cesium sodium bismuth bromide CsNa2BiBr6 in R3, -1.2% biaxial strain in the (0001) plane; r2SCAN; min. optical phonon freq. at Γ (imag. as negative) 30.24 cm^-1; average high-frequency dielectric constant 3.256; directionally averaged long-wavelength refractive index 1.804; birefringence n∥ − n⊥ relative to the optic axis -0.015
W2Mo2Te5Se3 in Pm; r2SCAN+rVV10; formation energy from the elements -0.4 eV/atom
intermetallic Pt2CuIn in I4/mmm; r2SCAN; formation energy from the elements -0.4 eV/atom
intermetallic Ta4Cr3 in P6/mmm, +1.2% uniaxial strain along [0001]; PBEsol; min. optical phonon freq. at Γ (imag. as negative) 111.4 cm^-1
Pb4S3Te in R3m; PBEsol; formation energy from the elements -0.3 eV/atom
HfZrO4 in Pc, +1% biaxial strain in the (001) plane, other dimensions held; MN15-L; calculated energy gap 4.6 eV
Sc4Se3STe2 in C2, -2% biaxial strain in the (010) plane; HSE03+SOC; calculated Eg^dir 1.702 eV; strain-induced change in total energy 8.635 meV atom⁻¹; average in-plane stress (σxx + σyy)/2 (tensile > 0) -2.682 GPa
Si4C3Ge in I-42m, -0.5% uniaxial strain along [110]; HSE06; average strain perpendicular to the loading direction 0.087 %
intermetallic CaLaTi4Ir6 in I4/mmm; r2SCAN; formation energy from the elements -0.8 eV/atom
lanthanum platinum zinc nitride La2PtZnN in P4/mmm; PET-OMat-S (machine-learned potential); formation energy from the elements -0.8 eV/atom
intermetallic Ca2ZnGa in Fm-3m; SCAN; formation energy from the elements -0.4 eV/atom
intermetallic LaLu2Y3Bi6 in C2/m; r2SCAN; V/N 32 Å3/atom